DFT results

compound; symmetry; system; method; remark; result
orthorhombic Hf₂MoN₃; Immm; -; vdW-DF-cx; -; density of states within about 0.2 eV of the Fermi level 0.382 states/eV per atom
tetragonal FeRh₂Pd; P4mm; -; WC; -; "density of states within about 0.2 eV of the Fermi level 1.437 states/eV per atom; mean Fermi velocity 2.732 10⁵ m/s; spin polarisation near the Fermi level -5.03 %; largest spin moment on one atom 2.809 μB"
hexagonal Au₂VCS; P6̄m2; -; PBE; -; density of states within about 0.2 eV of the Fermi level 0.806 states/eV per atom
trigonal CuZnSSe; P3m1; (101̄0) plane strained biaxially by -2%; WC; -; "density of states within about 0.2 eV of the Fermi level 0.468 states/eV per atom; mean Fermi velocity 4.011 10⁵ m/s"
tetragonal CaZn₂Si₂; P4/nmm; -; LDA (VWN); -; density of states within about 0.2 eV of the Fermi level 0.208 states/eV per atom
rhombohedral ordered Sn₂.₅Ge₀.₅C₂; R3m; -; rev-vdW-DF2; -; density of states within about 0.2 eV of the Fermi level 0.211 states/eV per atom
Pt2SbAs; P-6m2; +2% biaxial strain in the (0001) plane; PBE; doubtful: the average over energy may be far from the value at the Fermi level itself, and can even change the other way; density of states within about 0.2 eV of the Fermi level 0.465 states/eV per atom
VS₂; -; sheet; LDA; -; "density of states within about 0.2 eV of the Fermi level 0.764 states/eV per atom; largest spin moment on one atom 0.000 μB"
hexagonal Mn₂CoNiGe₂; P6̄m2; -; PBE; -; "density of states within about 0.2 eV of the Fermi level 0.741 states/eV per atom; spin polarisation near the Fermi level -17.99 %; largest spin moment on one atom 2.597 μB"
B2 AuCd; Pm-3m; +0.5% biaxial strain in the (110) plane; PBEsol; -; "density of states within about 0.2 eV of the Fermi level 0.243 states/eV per atom; mean Fermi velocity 15.15 10⁵ m/s; energy relative to the unstrained cell 0.386 meV/atom; mean in-plane stress, positive in tension 0.827 GPa"
tetragonal CuZnS₂; P4̄m2; -; PBE; -; "density of states within about 0.2 eV of the Fermi level 0.679 states/eV per atom; mean Fermi velocity 3.233 10⁵ m/s"
rhombohedral ordered CdS₀.₅Se₀.₅; R3̄m; -; PBEsol; doubtful; density of states within about 0.2 eV of the Fermi level 0.136 states/eV per atom
Mn3Co3GaGe; P4mm; -; PBE; -; "density of states within about 0.2 eV of the Fermi level 0.817 states/eV per atom; spin polarisation near the Fermi level 5.45 %; largest spin moment on one atom 2.159 μB"
tetragonal CaHg₂Sb₂; I4/mmm; at p = 4 GPa; PBEsol; -; density of states within about 0.2 eV of the Fermi level 0.464 states/eV per atom
hexagonal CoCu; P6̄m2; (112̄0) biaxial strain, ε∥ = -2.4%, ε⊥ = 0; PBEsol; -; "density of states within about 0.2 eV of the Fermi level 1.065 states/eV per atom; mean Fermi velocity 3.038 10⁵ m/s; spin polarisation near the Fermi level -66.76 %; largest spin moment on one atom 1.493 μB; mean in-plane stress, positive in tension -11.10 GPa"
rock-salt ScS; -; -; r2SCAN+rVV10; -; "density of states within about 0.2 eV of the Fermi level 0.489 states/eV per atom; mean Fermi velocity 7.839 10⁵ m/s"
rhombohedral In₂SSeTe; R3m; in the Sb₂SSeTe lattice; optB88-vdW; -; density of states within about 0.2 eV of the Fermi level 0.259 states/eV per atom
HfVSe₂Te₂; -; sheet, in the HfTaSe₂Te₂ lattice; PBE; -; "density of states within about 0.2 eV of the Fermi level 0.469 states/eV per atom; spin polarisation near the Fermi level 67.31 %; largest spin moment on one atom 1.850 μB"
VWSi4; Cmmm; -0.5% uniaxial strain along [100]; LDA; -; density of states within about 0.2 eV of the Fermi level 0.323 states/eV per atom
B2 AgMg; -; in the AgCd lattice; rSCAN; -; "density of states within about 0.2 eV of the Fermi level 0.283 states/eV per atom; mean Fermi velocity 13.27 10⁵ m/s"
rhombohedral VNbCSi; R3m; -; LAK; -; "density of states within about 0.2 eV of the Fermi level 0.881 states/eV per atom; mean Fermi velocity 3.535 10⁵ m/s"
W2Nb3; Fmmm; -; r²SCAN; -; density of states within about 0.2 eV of the Fermi level 0.820 states/eV per atom
orthorhombic FeCoPt; Imm2; -; PBEsol; -; "density of states within about 0.2 eV of the Fermi level 1.122 states/eV per atom; mean Fermi velocity 2.729 10⁵ m/s; spin polarisation near the Fermi level -62.39 %; largest spin moment on one atom 2.700 μB"
TiAgAl2; P4/mmm; at 3 GPa; revPBE; -; "density of states within about 0.2 eV of the Fermi level 0.485 states/eV per atom; mean Fermi velocity 4.555 10⁵ m/s"